Computed values

Within PET-OMat-S (machine-learned potential), rhombohedral FeAu [R-3m, rhombohedral] is found to have a formation energy from the elements of 0.24 eV atom⁻¹.
Within DFT-PBEsol, cubic VFeCoGa [F-43m, cubic] (uniaxially strained by -1.6% along [001]) is found to have a theoretical energy gap of 0.00 eV.
orthorhombic ZrO2 [Pca2_1, orthorhombic] was studied in DFT-HSE06, where its maximum first-shell bond length around oxygen equals 2.268 angstrom.
Within DFT-PBEsol, Sr2AsCl [R-3m] is found to have a theoretical energy gap of 1.22 eV.
tetragonal NaPrRuH6 [P4_2/mmc, tetragonal] was studied in PET-OMat-S (machine-learned potential), where its S-wave velocity of the polycrystalline material equals 2.401 km s⁻¹ and its Debye temperature from elastic wave velocities equals 361.4 K.
Within rev-vdW-DF2, Ta2NbReSe8 [Pmm2] is found to have a formation energy from the elements of -0.74 eV atom⁻¹.
HfAlS2 [R-3m] (on the lattice of HfInS2) was studied in DFT (LDA), where its electronic DOS in a window of about ±0.2 eV centered on the Fermi energy equals 0.439 states/eV per atom and its average electron speed at the Fermi level equals 5.633 10⁵ m/s.
cubic perovskite BaVO3 (uniaxially strained by +1.5% along [111]) was studied in DFT-PBEsol (remark: doubtful), where its maximum spin magnetic moment on a single atom equals 0.274 μ_B.
hexagonal Mo2Fe3Co [P6_3/mmc, hexagonal] was studied in DFT-PBEsol, where its net magnetic moment μ equals 0.53 μ_B/atom.
Within DFT-PBEsol, hexagonal LaAuPb [P6_3mc, hexagonal] is found to have a c44 of 45.01 GPa, a Poisson's ratio (Hill) of 0.285, an aggregate compressional wave velocity VP of 3.232 km s⁻¹, a S-wave velocity of the polycrystalline material of 1.773 km s⁻¹ and a Debye temperature from elastic wave velocities of 197.8 K.
tetragonal BaCu2S2 (uniaxially strained by +1.5% along [110]) was studied in PET-MAD-S 1.6 (machine-learned potential) (remark: without LO-TO splitting), where its maximum zone-center phonon frequency (no LO-TO splitting) equals 295 cm^-1.
trigonal Ti2VSnSe8 [P3m1, trigonal] (in the W2VSnSe8 lattice) was studied in rev-vdW-DF2, where its mean NN distance equals 2.568 angstrom and its avg. NN distance at the Ti site (6 neighbors) equals 2.551 angstrom.
tetragonal HgMn6S7 [I-4m2, tetragonal] was studied in DFT-r2SCAN, where its atomic volume equals 22.9 Å³ per atom.
TiRu4Ge3 [Pmmm] was studied in v2-sregTM, where its electronic DOS in a window of about ±0.2 eV centered on the Fermi energy equals 0.201 states/eV per atom.
trigonal Hf3Ti2Se9Te [P3m1, trigonal] (uniaxially strained by -3% along [11-20]) was studied in rev-vdW-DF2, where its strain energy equals 7.192 meV/atom and its σ (uniaxial, tension positive) equals -3.175 GPa.
Within DFT-r2SCAN, tetragonal VCuAl [P4/nmm, tetragonal] (-1.5% biaxial strain parallel to (100)) is found to have a theoretical energy gap of 0.00 eV.